r²SCAN predicts that the Cu-doped Σ17(530)[001] symmetric tilt grain boundary in bcc Mo (1.15 solute atoms per nm²) (remark: this method missed its lab check) has a minimum segregation energy over all sites, relative to the most stable bulk Mo site (negative if bound) of -0.93 eV.